Calculations on cubic Ca4 Po3 Te1 (space group Pm-3m) (+3.6% (001) biaxial strain) with DD-r²SCANH yield a calculated smallest direct gap of 2.754 eV. Calculations on HfSn3S3Se5 (space group P3m1) (+0.5% uniaxial strain along [11-20]) with SevenNet-0+D3(BJ) (machine-learned potential) (remark: without LO-TO splitting) yield a top optical phonon of 292 cm⁻¹. Calculations on orthorhombic Mo1 Pd1 (space group Pmma) with HSE06 hybrid DFT yield a density of states within about 0.2 eV of the Fermi level of 0.545 states/eV per atom and a mean Fermi velocity of 4.925 10⁵ m/s. With DFT-LDA, we obtain for Sc3HfSb2C2 (space group P3m1) a density of states within about 0.2 eV of the Fermi level of 0.450 states/eV per atom.